Computed values

| compound | space group | method | lowest optical phonon frequency at Γ (imaginary shown as negative) [1/cm] |
|---|---|---|---|
| BiF3 | Cmcm, No. 63 | r²SCAN+D3(BJ) | 33.66 |